Calculated properties

When SrCuCl4 [I4/mcm] is calculated with TASK (remark: not the ground state), the electron effective mass is 1.26 m_e.

We ran PBEsol+D3(BJ) on CsAgSeF$_{6}$ [P312] (remark: doubtful) and found that its electron effective mass is 1.51 m_e.

When HfMn$_{2}$O$_{6}$ (hafnium manganese oxide) [P-31m] is calculated with r2SCAN (remark: not the ground state; doubtful), the electron effective mass is 0.88 m_e.

When Mg$_{3}$HgO$_{4}$ (magnesium mercury oxide) [P-6m2] is calculated with AM05, the electron effective mass is 0.17 m_e.